crystal, symmetry, system, functional, result
rhombohedral Y2PdZnO6, "R-3, no. 148", -, MACE-MPA-0 (machine-learned potential), K0 99 GPa
orthorhombic KAg3ZrSe2S2, "Cmm2, no. 35", -, AM05, conduction-band effective mass 0.31 mₑ
La3Ru2Ge3, C2/m, +1% biaxial strain in the (010) plane, DFT (r2SCAN), unit-cell edge length a 16.47 Å; unit-cell edge length b 4.482 Å; lattice parameter c 5.307 Å; density ρ 7.230 g/cm^3; average distance from each atom to its closest neighbor 2.726 Å; shortest Ge nearest-neighbour distance 2.411 Å
tetragonal Sr3AsClBr2, "P4/mmm, no. 123", under biaxial strain of -0.5% in the (001) plane, DFT (LDA), calculated Eg 1.37 eV
delta-AuSn, -, -, optB88-vdW, ΘD (elastic) 152.2 K
orthorhombic Sn2Pb2GeSTe4, "Imm2, no. 44", under biaxial strain of +0.5% in the (001) plane, HSE06@PBE, calculated Eg 0.86 eV
rhombohedral MgHg4S3Te2, "R3m, no. 160", -, r2SCAN0, calculated smallest direct gap 0.486 eV
orthorhombic Rh3Pt4, "Immm, no. 71", under uniaxial strain of -1.2% in the [001] direction, DFT (r2SCAN), maximum distance from Rh to its first-shell neighbors 2.758 Å; mean lateral strain ε_lat 0.391 %